formula, system, functional, remark, "energy of the transition state less that on the clean surface, both relative to the gas [eV]"
reaction Ru(CH2CHCHCH2)(PhEt)* + O* → Ru(CH2CHCCH2)(PhEt)* + OH* on Ru(10-15) precovered with 5.9 O per nm², "1.69 nm² cell, PhEt: ethylbenzene", optB88-vdW//rev-vdW-DF2, "the same calculation in rev-vdW-DF2 missed its lab check on clean surfaces' barriers; the layer rearranges into a higher form than its reference, and a lower one may exist; the search may have missed a lower arrangement of the layer; the clean surface's cell may differ in width", 1.84
Rh(hfac)(CO)2* → Rh(CF3C(O)CC(CF3)O)(CO)2* + H* on Rh(111) with 11.4 Al atoms nm⁻² preadsorbed, "1.57 nm² cell, hfac: hexafluoroacetylacetonate", r²SCAN+rVV10//rev-vdW-DF2, "the same calculation in rev-vdW-DF2 missed its lab check on clean surfaces' barriers; the layer has a lower arrangement that the search missed; the surface itself rearranges; the layer rearranges into a higher form than its reference, and a lower one may exist; the search may have missed a lower arrangement of the layer; the slab's lower magnetic state isn't used; it binds differently on the clean surface", -1.01